DFT results

Crystal, Space group, Theory, avg. distance from Pd to its 3 NNs [Å]
Lu4Pd3PtP4, No. 42, r2SCAN, 2.353